An In atom (bonded to 5 O; 3.93 Å from the defect) at an O vacancy (charge +2; the missing O was bonded to 3 Ga; nearest metals Ga at 2.4 Å, Ga at 2.7 Å, Ga at 2.9 Å, Ga at 3.3 Å and Ga at 3.5 Å) in amorphous 1:4:1 indium-gallium-zinc oxide was studied in DFT-r2SCAN (remark: not checked against measurements; a learned potential made the glass; without the cell's charged background, about 0.2 eV higher per unit of positive charge; with the core hole its sign may differ), where its In 1s binding energy shift without final-state effects, relative to the In average in the defect-free film equals -0.15 eV and its initial-state indium 1s core-electron binding energy minus that of the same atom without the defect equals -0.01 eV.
Within HSE06 on r2SCAN geometries, an O atom (bonded to 3 Ga at 1.82 to 1.97 Å) (the higher in coupling of 2 such) in amorphous In-Ga oxide (In:Ga = 1:5) (defect-free, quenched sample 7) (remark: such values missed their lab check; a learned potential made the glass) is found to have a C_Q(¹⁷O) of 4.26 MHz.
Within PBEsol on HSE06 geometries, a W atom occupying a Ti lattice site (WTi) in rutile TiO<sub>2</sub> (charge 0, spin 1, about Cs symmetry, nucleus: O with 3 Ti at 1.88 to 2.03 Å, 2.03 Å from the atom with the most spin) is found to have a ¹⁷O isotropic hyperfine coupling constant of 2.14 MHz, an A<sub>dip</sub>(¹⁷O) (A∥ = A<sub>iso</sub> + 2A_dip) of -1.00 MHz, a C<sub>Q</sub>(¹⁷O) of 0.98 MHz and a spin density integrated over the atom's Voronoi cell of 0.011 electrons.
Within PBEsol ΔSCF on r2SCAN+rVV10 geometries, a C atom (in C9H24HfN3; bonded to 2 H, N and C; one of 3 alike) of reacted Hf(NEtMe)4 (split into C9H24HfN3 (on Al and N) and C3H8N (on Al)) on AlN(10-10) (clean surface) (coverage 0.59 per nm²) (remark: its lab check passed, but had no case like this; other products may be lower) is found to have a C 1s BE (vs. E<sub>vac</sub> of the adsorbate-free surface, one-point calibration to experiment) of 290.81 eV.
The reaction F* + H* → HF(g) (recombinative desorption) at neighbouring atoms of two dimers in one row (Si-F and Ge-H) on otherwise clean Si(001)-2×1 (2.36 nm² cell) was studied in HSE06-D3(BJ)//r2SCAN+rVV10 (remark: its k-points omit Γ, so the gap may be too wide; the reference surface relaxed to a lower form), where its calculated E<sub>gap</sub> (thin slab, incl. surface states, before reaction) equals 0.94 eV, its highest occupied orbital energy E<sub>HOMO</sub> of the unreacted slab (vacuum level at zero) equals -5.48 eV, its vacuum-referenced LUMO level of the slab prior to the reaction equals -4.53 eV, its calculated electronic gap of the thin slab model with its surface states in the TS structure equals 0.84 eV, its calculated electronic gap of the thin slab model with its surface states following the reaction and release of any volatile product equals 0.95 eV and its slab HOMO energy vs. vacuum after reaction (any gas-phase product removed) equals -5.48 eV.
inward diffusion of P on Mo/Si-terminated MoSi<sub>2</sub> (110) (tetragonal) (1.9 P atoms/nm², from its most stable site on the surface to that 2.15 to 4.3 Å deep) was studied in r2SCAN+rVV10 on rescaled rev-vdW-DF2 geometries (remark: not checked against measurements; a lower route may have been missed; the saddle leads to a state with a displaced host atom), where its overall ΔE‡ (no ZPE correction) equals 7.54 eV.
the Ga–O scission reaction between HF and a water-solvated gallium silicate cluster (Ga(OH)<sub>2</sub>(H<sub>2</sub>O)-OSi(OH)<sub>3</sub>) (3 further explicit waters, etchant at 1 mol/L, a path on which the metal first binds the new group) was studied in ωB97M-V/C-PCM//B3LYP-D4 (remark: this method missed its lab check; includes the metal's uptake of water; the metal may hold too few waters; forms with a further bridge, which can be much lower, were left out), where its Gibbs free energy of the reactant complex relative to the separated reactants at 25 °C equals -10.0 kJ/mol, its Gibbs free energy of the first transition state (Ga-F bond formation) relative to the separated reactants at 25 °C equals 18.1 kJ/mol, its G<sub>rel</sub> of the 1st intermediate (intact bond, new metal-bound group other than H2O, T = 25 °C, referenced to separated reactants) equals -32.7 kJ/mol, its relative Gibbs energy of TS2 (hydrogen transfer, 25 °C, separated reactants as zero) equals 5.4 kJ/mol, its Gibbs free energy of the second intermediate (bond intact, new non-water ligand on the metal) relative to the separated reactants at 25 °C equals -20.0 kJ/mol and its ΔG(TS3, Ga–O cleavage) vs. separated reactants at 25 °C equals -5.1 kJ/mol.
The vacancy–Be complex (VC–BeC) in cubic diamond (C) (net spin 0 μB at charge 0 and 1 μB at charge -1) was studied in DFT-r2SCAN (remark: such energies were too low in their lab check), where its vertical PL energy, conduction band electron captured by the defect at q = 0 equals 2.68 eV, its vertical optical transition energy for electron ionization at q = -1 equals 2.92 eV, its vertical transition energy for radiative hole capture, initial charge state -1 equals 1.44 eV and its E<sub>abs</sub> for hole photoemission to the valence band from q = 0 (vertical) equals 1.67 eV.
Within rev-vdW-DF2, O3 adsorbed on bare Nb(110) (coverage 0.81 per nm², reacted: split into 3 × O (on Nb), 2 O-O bonds opened) is found to have a shortest interfacial O-Nb bond, adsorbate O to substrate Nb of 2.01 Å.
Within RPBE//r2SCAN+rVV10, the reaction 1/2 O2(g) → O(surface) on 0.9 O atoms nm⁻² on initially bare CoSi<sub>2</sub>(111) ending in a Si-Co-Si trilayer (1.10 nm² cell) (remark: not checked against measurements) is found to have a mean reaction energy between zero coverage and this coverage of -2.20 eV.
Within LAK on r2SCAN geometries, a Zn atom (bonded to 5 O; to 4 O without the defect; 2.51 Å from the defect) at interstitial H (charge -1; as a hydroxyl; nearest metals Zn at 2.4 Å, Zn at 2.5 Å, Ga at 2.9 Å, Ga at 3.2 Å and In at 3.3 Å) in amorphous In-Ga-Zn oxide (In:Ga:Zn = 3:1:2) (remark: such values missed their lab check; a learned potential made the glass; it may ionize in a larger cell; metals trap two of the electrons, and in HSE06 such forms are almost never as stable as charge +1; includes a lasting rearrangement of the glass) is found to have an electric quadrupole interaction constant C_Q(⁶⁷Zn) of 25.8 MHz.
Within HSE06-D3(BJ)//r2SCAN+rVV10, the ligand transfer F* + GeCl4 → Cl* + GeFCl3, which hands Cl to a top Ga atom (originally bonded to 5 F) on 5-fold site on the GaF<sub>3</sub>(01-12) surface (2.01 nm² cell) (remark: not checked against measurements; the ligand ends on another atom) is found to have a reaction energy at infinite separation of both reactants and products of -0.14 eV and a desorption energy of the volatile product of 0.46 eV.
Within r2SCAN+rVV10, the band of the skeletal bend at N bonded to two C, Ir and Ti (mixed with the skeletal bend at Ti bonded to three Ir and three N; the lower in wavenumber of 2 such; 2 modes per cell) at the reacting site after the step Ti(NMe2)4 → Ti(NMe2)3* + NMe2* on bare Ir(111) surface (1.0 nm² cell) (remark: such values missed their lab check in r2SCAN+rVV10; the product may have lower forms) is found to have an intensity-weighted band centre (harmonic) of 473 cm-1 and a ν̃_harm with H replaced by ²H of 411 cm-1.
The ligand transfer F* + GaCl3 → Cl* + GaFCl2, which hands Cl to a top Al atom (originally bonded to 3 O and 3 F) on fluorinated α-Al2O3(0001), with 15.3 F per nm² (1.37 nm² cell) was studied in transition-state theory on ωB97M-V//r2SCAN+rVV10 (remark: r2SCAN+rVV10 missed its lab check on barriers; a surface atom is also pulled from its site; the products lie above the transition state), where its log10 of the rate per empty site in s⁻¹ for gas-phase reactant at 1 Torr crossing the barrier at 150 °C equals -18.5, its log10 of the rate per empty site in s⁻¹ for gas-phase reactant at 1 Torr crossing the barrier at 250 °C equals -14.7, its log10 of the rate per empty site in s⁻¹ for gas-phase reactant at 1 Torr crossing the barrier at 350 °C equals -12.0, its log10(k/s⁻¹) from the adsorbed state at 150 °C equals -11.6, its log10(k/s⁻¹) from the adsorbed state at 250 °C equals -7.0 and its log10(k/s⁻¹) from the adsorbed state at 350 °C equals -3.9.
Within r2SCAN on HSE06 geometries, a Pb atom occupying a Hf lattice site (PbHf) in monoclinic HfO<sub>2</sub> (charge -1, spin 1/2, about C1 symmetry, nucleus: O with 2 Hf at 1.99 to 2.08 Å and 1 Pb at 2.18 Å, 2.18 Å from the atom with the most spin) (remark: this charge is never the stable one) is found to have a C<sub>Q</sub>(¹⁷O) of -2.50 MHz and a spin density integrated over the atom's Voronoi cell of 0.094 electrons.
NH<sub>2</sub>O⁻ attack in aqueous solution that breaks the Si–Si bond of SiF-Si at a (111)-type corner of a ten-atom silicon cage passivated with hydrogen (3 further explicit waters, etchant at 1 mol/L, associative path) was studied in LC-ωPBE-D3(BJ)/SMD//B3LYP-D4 (remark: this method missed its lab check; the change with temperature is unreliable), where its log10 of the Eyring rate constant per bond (s⁻¹) at 80 °C and 1 M etchant equals 3.1.
Within RPBE at r2SCAN's lattice, the N–Al complex (NO–AlGe) in rutile GeO<sub>2</sub> (charge +4, C1 symmetry, local vibrational mode: the 2nd highest of 4 found about its light atoms, an asymmetric O-N-O stretch) (remark: its lab check passed, but had no case like this; the defect has a further local mode, which wasn't calculated; further local modes may be missing) is found to have a harmonic vibrational frequency of 1127 cm-1.
The etch step CF4(g) → CF3 (near the surface, with no covalent bond to it) + F (on 3 Co) (CF4 breaking its C-F bond) on bare Co(0001) surface (0.84 nm² cell) was studied in r2SCAN+rVV10, where its zero-point energy correction to the activation barrier, relative to the adsorbed state equals -0.09 eV, its ZPE correction to E<sub>TS</sub> (referenced to separated reactants) equals -0.08 eV, its zero-point energy contribution to the adsorption energy prior to reaction equals 0.01 eV and its zero-point energy correction to the reaction energy, from separated reactants to product equals -0.08 eV.
Within optB88-vdW//rev-vdW-DF2, the elementary step SiClOC(CH<sub>3</sub>)(CHC(CH<sub>3</sub>)(O))(ads) → SiOC(CH<sub>3</sub>)(CHC(CH<sub>3</sub>)(O))(ads) + Cl(ads) on ScSi(010) with Sc/Si termination, indexed with axes c < a < b (remark: not checked against measurements) is found to have a ΔE<sub>rxn</sub> (species adsorbed separately) of -0.86 eV.
Within optB86b-vdW on r2SCAN geometries, vacancy-mediated migration of Nb in Mo<sub>3</sub>Si (Pm-3n) (on Mo's site, paired with a vacancy of Mo, rich limits set by the pure elements or spontaneous vacancies, ignoring other compounds) (remark: the same calculation in r2SCAN missed its lab check; diffusion in real samples may be far faster) is found to have a diffusion activation energy at the equilibrium vacancy concentration under Mo-rich conditions of 5.23 eV and a diffusion activation energy at the equilibrium vacancy concentration under Si-rich conditions of 4.82 eV.
Within RPBE//rev-vdW-DF2, NO adsorbed on Ru(0001) precovered with 2,4-dimethylpentadienyl at 1.3 per nm² (1.59 nm² cell, dmpd: 2,4-dimethylpentadienyl) (remark: the same calculation in rev-vdW-DF2 missed its lab check on clean surfaces) is found to have a ΔE<sub>ads</sub> (negative for stable adsorption) of -2.35 eV.
Within PBEsol on HSE06 geometries, the vacancy–Sr complex (VO–SrZr) in monoclinic ZrO<sub>2</sub> (P2<sub>1</sub>/c) (charge -1, spin 1/2, on the O site with 3 Zr at a mean 2.09 Å, about C1 symmetry, nucleus: Zr with 6 O at 2.07 to 2.18 Å, with the most spin) is found to have a spin density integrated over the atom's Voronoi cell of 0.275 electrons.
A Si atom (bonded to 3 O at 1.60 to 1.65 Å and 1 Si at 2.39 Å; 1.3 Å from the defect's centre; 6.2 Å into the amorphous HfSiO4 from the interface) at an O vacancy (charge 0; 5.7 Å into the amorphous HfSiO4 from the interface) in a stack of HfSiO<sub>4</sub>-covered Si(001) was studied in PBEsol ΔSCF on HSE06 geometries (remark: atoms' shifts narrowly missed their lab check; one small model of the interface; the frozen core made Si's shifts 12% too large in test molecules), where its Si 2p binding energy shift with respect to the same atom without the defect equals -0.50 eV, its initial-state contribution to the Si 2p core-level shift relative to the same atom without the defect equals -0.09 eV and its Si 2p chemical shift due to final-state effects, relative to the same atom in the defect-free system equals -0.41 eV.
The reaction H2 → H* + H* (dissociative adsorption) on InP(110) surface, no adsorbates or surface termination groups (1.47 nm² cell) was studied in r2SCAN+rVV10, where its q<sub>Bader</sub> of the reacting In atom at the TS equals 0.96 e and its q<sub>Bader</sub> of the reacting P atom at the TS equals -0.78 e.
N at the O site near the GaN(0001) interface with Al<sub>2</sub>O<sub>3</sub> on top (4.6 Å into the amorphous Al2O3 from interface 2, the N face, (000-1), of GaN against Al2O3, at a site bonded to 3 Al) was studied in DFT-HSE06 (remark: one site in one model; this method missed its lab check), where its disproportionation energy U_eff for 2 D^q → D^(q+1) + D^(q−1), q = 0 equals 0.75 eV.
the gas-phase ion-pair formation e⁻ + PhPO3H2 → C6H6O3P⁺ (SMILES [O]P(=O)(O)c1ccccc1) + H⁻ + e⁻ (parent molecule: phenylphosphonic acid) was studied in CCSD(T)//ωB97X-D3(BJ) (remark: not checked against measurements; a ground state's spin is unsure), where its thermochemical threshold E<sub>th</sub>(0 K) equals 13.70 eV.
the SiF<sub>2</sub>-NH Si-N bond of the silicon nitride model ring SiF<sub>2</sub>NH(SiH<sub>2</sub>NH)<sub>3</sub> broken by HF with H<sub>3</sub>O⁺ in water (3 further explicit waters, etchant at 1 mol/L, its parts already together, associative path) was studied in B3LYP-D4/C-PCM (remark: this method missed its lab check; another path, with a much lower barrier, may be taken instead; ωB97M-V's Si-N barriers are far below those from measured etch rates), where its ΔG at 25 °C from the lower to the upper of the two points defining the ωB97M-V barrier equals 37.2 kJ/mol.
Substitutional In on the B site at the As-core 30° Shockley partial in BAs (F-43m) (Burgers vector 1/6⟨112⟩, line along ⟨110⟩, glide plane (111), core structure: glide set, with its core atoms paired along the line, one defect per 13.5 Å of line) was studied in DFT-r2SCAN (remark: this method missed its lab check in Si), where its dislocation binding energy for a Fermi level 0.11 eV above the valence band maximum, positive if attractive equals 1.28 eV and its dislocation binding energy for a Fermi level 0.7 eV above the valence band maximum, positive if attractive equals 1.28 eV.
Within rev-vdW-DF2, dissociation of adsorbed SiH<sub>2</sub>Br into SiH<sub>2</sub>* and Br* on Si-terminated Mo<sub>5</sub>Si<sub>3</sub>(110) (remark: not checked against measurements) is found to have a ΔE<sub>rxn</sub> (species adsorbed separately) of -0.27 eV.
Within rev-vdW-DF2, the reaction AlH(Me-amd)* → AlH* + Me-amd* on Al/Cu-terminated θ-CuAl2(101) (Me-amd: N,N'-dimethylacetamidinate) is found to have a d(Al–N) at the transition state for the bond being cleaved of 2.31 Å, a magnitude of the TS imaginary frequency with the slab atoms held fixed of 41 cm-1, a Bader charge on the adsorbate in the transition state (net) of -0.63 e and a zero-point energy correction to the forward activation energy of -0.01 eV.
Within DFT-PBEsol, F diffusion along the Σ7 (321)[-111] symmetric tilt grain boundary in bcc W (remark: the same calculation in r2SCAN missed its lab check) is found to have an E<sub>seg</sub> relative to the most stable bulk W site (negative = bound) of -3.07 eV.
Within r2SCAN on HSE06 geometries, the Al–Al complex (AlSi–AlSi) in 4H-SiC (4H polytype, charge 0, spin 1, on the quasi-cubic site of Si and the quasi-cubic site of Si, about Cs symmetry, nucleus: Si with 4 C at 1.86 to 1.90 Å, 3.75 Å from the atom with the most spin) (remark: the ground state is unsure; probably depends on the cell's size) is found to have a spin density integrated over the atom's Voronoi cell of 0.004 electrons.